Computed values

DFT (PBEsol) gives a freestanding nanowire (growth direction [111], diameter 1.47 nm) of AlCo in Pm-3m, no. 221 (74 atoms per repeat, as Al37Co37, 300 K, current along the wire) (remark: not checked against measurements; functionals differ widely on its moments; the k-mesh may miscount a channel) a conductance in the ballistic limit of 8.53 G₀, a ballistic electrical conductance divided by cross-section area of 0.388 ×10¹⁵ S/m², a Sharvin conductance per unit area relative to the bulk value of 0.884, a (σ/τ)/(σ/τ)_bulk at equal constant τ of 0.377 and a percentage of ballistic conductance carried by majority-spin electrons of 36 %.

RPBE//rev-vdW-DF2 gives the loss of one O atom from adsorbed MoO2Br2 to the Mo(110) surface, leaving MoOBr2* and O*, at a NH precoverage of 10.7 per nm² (1.12 nm² cell) (remark: the barrier may be far too high, as the path may not begin at the reactant's lowest pose; the layer rearranges into a higher form than its reference, and a lower one may exist) a transition-state energy referenced to the vapour-phase reactant of 0.25 eV and a TS energy shift, covered minus clean surface, gas-referenced of 3.22 eV.

r2SCAN on rescaled RPBE geometries gives I at an interstitial site in Ni in Fm-3m, no. 225 (ferromagnetic, most stable site, I taken from HI with release of H2) (remark: not checked against measurements; the lowest interstitial has a host atom off its site, which may take a high barrier to reach; in the undisturbed crystal it would dissolve less, bind to vacancies more strongly and perhaps move faster; the small cell strains the interstitial, raising its energy; this functional tends to overestimate metals' moments) a dissolution energy neglecting zero-point vibrations of 7.83 eV and a ZPE-corrected solution energy (ZPE from RPBE) of 7.85 eV.

optB88-vdW//rev-vdW-DF2 predicts that the reaction CH3C(CH3)NCHCHN* → CH3C(CH2)NCHCHN* + H* on Al-terminated NiAl(100) (remark: the same calculation in rev-vdW-DF2 missed its lab check) has a forward activation barrier from the adsorbed reactant of 1.15 eV.